Simulation summary

* F adsorbed on clean Al(110), coverage 6.7 nm⁻², reaction 1/2 F2(g) → F(surface), surface unit cell of 0.90 nm²: r2SCAN+rVV10 (remark: this method missed its lab check; a rebuilt layer, which a real surface needn't reach) mean ΔE_rxn from zero up to this coverage -4.81 eV, average ΔE of reaction over the coverage range from 4.4 per nm² to the present coverage -4.99 eV
* Si(111) with one H on every top Si atom after H→I exchange of 5.2 per nm², reaction H(surface) + HI(g) → I(surface) + H2(g), surface unit cell of 1.15 nm²: rev-vdW-DF2//r2SCAN+rVV10 (remark: r2SCAN+rVV10 missed its lab check on metals) mean ΔE_rxn from zero up to this coverage -0.84 eV, average ΔE of reaction over the coverage range from 2.6 per nm² to the present coverage -0.68 eV
* OH-terminated amorphous HfO2 (6.7 nm⁻² initially) after OH-to-Br exchange of 5.0 nm⁻², reaction OH(surface) + 1/2 Br2(g) → Br(surface) + 1/2 O2(g) + 1/2 H2(g), surface unit cell of 1.20 nm²: RPBE//r2SCAN+rVV10 (remark: not checked against measurements; a rebuilt layer, which a real surface needn't reach; one patch of a glass that a learned potential made) mean ΔE_rxn from zero up to this coverage 1.69 eV
* S adsorbed on clean Cu(111), coverage 1.5 nm⁻², reaction 1/2 S2(g) → S(surface), surface unit cell of 0.66 nm²: RPBE//r2SCAN+rVV10 (remark: r2SCAN+rVV10 missed its lab check) mean ΔE_rxn from zero up to this coverage -1.48 eV